According to BLYP, PtCuAl2 (P4mm, no. 99) has an electronic density of states near the Fermi level (within about 0.2 eV) of 0.358 states/eV per atom and a mean Fermi speed of 7.937 10⁵ m/s. According to PBE, WSiC2 (R3m, no. 160) has an electronic density of states near the Fermi level (within about 0.2 eV) of 0.409 states/eV per atom and a mean Fermi speed of 3.353 10⁵ m/s.